SrAgTeF (#129) by r²SCAN+rVV10 -> incompressibility 55 GPa
Cs2Fe2ZrMo6O24 (#2) by r²SCAN+U -> incompressibility 29 GPa
Zr2MoSi2 (#127) by r2SCAN meta-GGA -> incompressibility 172 GPa
AlGeO2 (#166) by r2SCAN meta-GGA -> incompressibility 163 GPa
Sr2GdRuO6 (#14) by r2SCAN meta-GGA -> incompressibility 146 GPa
h-YInO3 by r2SCAN meta-GGA -> incompressibility 158 GPa
Bi4Ge3O12 (I-43d) by r2SCAN meta-GGA -> incompressibility 57 GPa
Cu3MgAs4O14 (#1) by r²SCAN+U -> incompressibility 74 GPa
YMoO3 (Pnma) by r²SCAN+U -> incompressibility 186 GPa
InAsSe (#36) by r²SCAN+rVV10 -> incompressibility 19 GPa
Pd4Cu3 (#12) by r2SCAN meta-GGA -> incompressibility 174 GPa
LuCuO2 (#166) by r²SCAN+U -> incompressibility 134 GPa